Calculations on MgAgZn2 intermetallic (I4/mmm, no. 139) with r²SCAN (remark: without LO-TO splitting) yield a top zone-centre optical mode of 252 cm^-1.
With BEEF-vdW, we obtain for ordered In0.5Ga0.25Al0.25As (P-4m2, no. 115) (in the In2GaAlSb4 lattice) (remark: without LO-TO splitting) a top zone-centre optical mode of 270 cm^-1.